DFT results

When FeAl4O7 in Cmcm is calculated with PBE+U, the enthalpy of formation is -3.08 eV/atom. We ran PET-MAD-S 1.6 (machine-learned potential) on In$_{5}$NaS$_{8}$ in F-43m, no. 216 and found that its enthalpy of formation is -0.87 eV/atom. When Na2Bi2Te3Se in Imm2 is calculated with DFT (LDA), the enthalpy of formation is -0.54 eV/atom. When BCo$_{6}$NZn$_{2}$ in P4/mmm, no. 123 is calculated with DFT-PBE, the enthalpy of formation is -0.05 eV/atom.